{"formula": "PtZrSe4", "sg": "P2/m, monoclinic", "case": "applied [001]–[010] shear of +3.38%", "xc": "PBE+D3(BJ)", "calculated electronic band gap [eV]": 0.00}